Task: estimate the mBJ result for Ga₄As₂BiP (#82).
Answer: calculated band gap 0.85 eV

Task: estimate the HISS result for UCdNAs (#166).
Answer: calculated band gap 0.00 eV